DFT results

At the r2SCAN+U shifted to the HSE06 gap level, Ba3PaV2O9 (Cm) shows a calculated E<sub>onset</sub> − E<sub>g</sub> of 0.08 eV, a direct optical absorption onset E<sub>onset</sub> at 10 μm⁻¹ of 2.13 eV, a direct-transition absorption coefficient α(589 nm) of 3.1 per μm and an ideal solar cell efficiency η (thickness L = 0.5 μm, direct absorption) of 19.1 %.